Q: What does r2SCAN meta-GGA give for the recoil ejection of SiF from the surface of Si(111), with one H on each top Si atom, then modified (H replaced by F: 7.8 per nm²) (kick along the outward normal to the group SiF as a whole, which has 3 Si-Si bonds to the surface and whose Si lies 1.61 Å below the highest atom, 1.15 nm² cell at 0 K) (remark: this method missed its lab check on differences between elements' cohesive energies)?
A: The rigid separation energy of neutral SiF from the surface (no atoms relaxed) is 6.08 eV.